underdense amorphous InGaZnO4 of density 5.24 g/cm³, O atom (bonded to 2 Ga and 1 Zn; 2.81 Å from the defect) at an O vacancy with one H 4.2 Å away (charge -1; as H on metal; the missing O was bonded to 2 In and 1 Zn; the metals nearest to the vacant site are In at 1.6 Å, In at 1.8 Å, Zn at 2.2 Å, Zn at 2.6 Å and In at 3.4 Å) by r2SCAN (remark: such values missed their lab check; a learned potential made the glass; metals trap two of the electrons, and in HSE06 such forms are almost never as stable as charge +1; the sign means little, as η is near 1) -> ¹⁷O quadrupole coupling constant (C_Q) 4.35 MHz, asymmetry parameter of the nuclear quadrupole interaction 0.91